DFT results

Calculations on Co3Ir3Ti2 (space group R-3m, #166) (periodic 1/1 multilayer) with DFT-PBEsol yield a N(E) within ~0.4 eV of EF of 1.113 states/eV per atom, a G_VRH of 149.6 GPa, a polycrystalline Young's modulus (Hill) of 380.9 GPa, a Poisson's ratio νH in the Hill approximation of 0.273, a polycrystalline P-wave velocity of 5.892 km/s and a polycrystalline transverse sound velocity of 3.290 km/s.

Calculations on GeTi3 (space group Cmcm, #63) with OFR2 yield a N(E) within ~0.4 eV of EF of 0.948 states/eV per atom.

Calculations on LiPdCu6 (space group P4/nmm) (2 + 2 superlattice) with DFT-HSE06 yield a N(E) within ~0.4 eV of EF of 0.226 states/eV per atom.

With DFT-r2SCAN, we obtain for CoFeNi2 (space group P4/mmm, #123) a N(E) within ~0.4 eV of EF of 0.583 states/eV per atom, a spin polarization near the Fermi level of -55.55 % and a largest local magnetic moment (spin contribution) of 3.009 Bohr magnetons.

Calculations on HfZrCu2SnSiP2 (space group Pmm2) (1 + 1 superlattice) with MS1 yield a N(E) within ~0.4 eV of EF of 0.168 states/eV per atom.

Calculations on AlNiPd (space group P4/mbm, #127) (periodic 1/1 multilayer) with vdW-DF-C09 yield a N(E) within ~0.4 eV of EF of 0.551 states/eV per atom.

Calculations on ScTe (space group P63/mmc, #194) with DFT-HSE06 yield a N(E) within ~0.4 eV of EF of 0.491 states/eV per atom.

With OFR2, we obtain for LaNiSiSn (space group Cmcm, #63) a N(E) within ~0.4 eV of EF of 0.398 states/eV per atom.

With r2SCAN-L, we obtain for AgAl2Au (space group P-1, #2) (periodic 2/2 multilayer) a N(E) within ~0.4 eV of EF of 0.222 states/eV per atom.

Calculations on Nb2Pd3Pt3 (space group Pmmm, #47) (periodic 1/1 multilayer) with DFT-PBEsol yield a N(E) within ~0.4 eV of EF of 0.515 states/eV per atom.

With DFT-PBEsol, we obtain for Ir2GaGe (space group P21/c) (2 + 2 superlattice) a N(E) within ~0.4 eV of EF of 0.312 states/eV per atom.

With DFT-r2SCAN, we obtain for AgAu8InLa2 (space group P-4m2, #115) (periodic 1/1 multilayer) a N(E) within ~0.4 eV of EF of 0.427 states/eV per atom.

Calculations on Co6TaTi (space group I4mm, #107) (periodic 1/1 multilayer) with DFT (LDA) yield a N(E) within ~0.4 eV of EF of 1.384 states/eV per atom, a spin polarization near the Fermi level of -5.48 % and a largest local magnetic moment (spin contribution) of 0.249 Bohr magnetons.

With DFT-HSE06, we obtain for Rh3Ti2Zn3 (space group R-3m, #166) (periodic 1/1 multilayer) a N(E) within ~0.4 eV of EF of 0.549 states/eV per atom.

With DFT-r2SCAN, we obtain for HfRh2AsP (space group P-3m1) (2 + 2 superlattice) a N(E) within ~0.4 eV of EF of 0.478 states/eV per atom.

With BEEF-vdW, we obtain for cubic BaNbO3 a N(E) within ~0.4 eV of EF of 0.274 states/eV per atom.